{"compound": "hexagonal Li3P", "space_group": "P63/mmc", "system": "at 6 GPa", "method": "HSE06@PBE", "calculated bandgap [eV]": 1.13}
{"compound": "MgTa2Zr intermetallic", "space_group": "P4mm, No. 99", "system": "at the lattice parameters of MgHf2Zr", "method": "r2SCAN-L", "calculated bandgap [eV]": 0.00}